According to r2SCAN, hexagonal CuNiPdY₃Si₃ (P-6) ((0001)-plane biaxial strain: -2.4%) has a strain perpendicular to the (0001) plane of 2.320 %.
At the LDA (VWN) level, trigonal AuPt₂La₆ (P-31m) shows a computed energy band gap of 0.00 eV.
At the rVV10 level, monoclinic C₄H₁₀F₄GeS₂ (P2₁/c) (remark: doubtful) shows a conduction-band effective mass of 4.24 m_0.
At the PBEsol level, orthorhombic Al₂PtCo₃Ir₂ (Pmmm) ((001)-plane biaxial strain: -0.5%) shows a density of states N(E) averaged over approximately EF ± 0.2 eV of 1.172 states/eV per atom, a spin polarization near the Fermi level of -28.36 %, a maximum site-projected spin moment of 1.512 μB, an E(ε) − E(0) of 0.451 meV atom⁻¹ and a mean in-plane stress σ∥ (positive = tensile) of -1.295 GPa.
According to MACE-MPA-0 (machine-learned potential), rhombohedral Ni₄Mo (R-3m) has a B0 of 215 GPa.
At the r2SCAN+rVV10 level, orthorhombic NiBeMg₅O₈ (Immm) shows a directionally averaged hole effective mass (harmonic mean) of 2.647 m_0.
At the r2SCAN level, rhombohedral Hg₂Cd₂MgS₅ (R3m) shows an atomic volume of 25.1 Å^3/atom.
According to r2SCAN, cubic AlFeOsTi (F-43m) has a density of states N(E) averaged over approximately EF ± 0.2 eV of 0.649 states/eV per atom, an average electron speed at the Fermi level of 2.667 10⁵ m/s, a spin polarization near the Fermi level of -87.04 %, a maximum site-projected spin moment of 1.431 μB and a M_orb for the most magnetic atomic species of 0.093 μB.
According to HSE06, tetragonal SnNiCo₂ (P4/mmm) (fixed Co₂NiGa cell) has a computed energy band gap of 0.00 eV.
At the r2SCAN-L level, hexagonal PtMn₃Nb₂ (P6₃/mmc) shows a density of states N(E) averaged over approximately EF ± 0.4 eV of 1.009 states/eV per atom.
According to LDA, hexagonal ZrSe (P6₃/mmc) has an atomic volume of 18.9 Å^3/atom.
At the PBEsol+U+D4 level, rhombohedral USrMg₂O₆ (R-3) shows a computed min. direct gap of 3.402 eV.